{"formula": "TiMnIrGe(110) surface", "sg": "F-43m", "case": "t_film = 10.5 Å", "xc": "GGA-PBEsol", "work function Φ [eV]": 4.5}
{"formula": "NbPd7(100) surface", "sg": "I4/mmm", "case": "t_film = 3.9 Å", "xc": "vdW-DF3-opt1", "work function Φ [eV]": 5.2}
{"formula": "Ti2Ni(101) surface", "sg": "I4/mmm", "case": "t_film = 14.2 Å", "xc": "MS1", "work function Φ [eV]": 3.1}
{"formula": "NbWS3Se", "case": "sheet", "xc": "r²SCAN+SOC", "remark": "doubtful", "work function Φ [eV]": 6.0}
{"formula": "Ti5RhPd4", "sg": "P4/mmm", "case": "(101) surface, 8.4 Å film", "xc": "GGA-PBEsol", "work function Φ [eV]": 4.0}
{"formula": "YZnSn2(100) surface", "sg": "P4/nmm", "case": "t_film = 6.5 Å", "xc": "OFR2", "work function Φ [eV]": 4.1}
{"formula": "HfTiMoCo(110) surface", "sg": "F-43m", "case": "t_film = 4.4 Å", "xc": "DFT-LDA", "work function Φ [eV]": 4.0}
{"formula": "LaZrCu(001) surface", "sg": "Cmcm", "case": "t_film = 4.9 Å", "xc": "SOGGA", "work function Φ [eV]": 3.0}
{"formula": "ordered Zr0.75Ti0.25Te2", "sg": "R-3m", "case": "two-dimensional structure, 2-layer", "xc": "rVV10", "work function Φ [eV]": 5.0}
{"formula": "LaVNiP2(100) surface", "sg": "I-4m2", "case": "t_film = 5.7 Å", "xc": "r²SCAN", "work function Φ [eV]": 3.8}
{"formula": "La2WMoC3(010) surface", "sg": "Cm", "case": "t_film = 8.5 Å", "xc": "rev-vdW-DF2", "work function Φ [eV]": 3.2}
{"formula": "ZrPtZnIn", "case": "(110) film, about 9 Å thick, with Cd for the outermost In", "xc": "HSEsol", "remark": "doubtful: this k-mesh is coarse for a metal", "work function Φ [eV]": 4.5}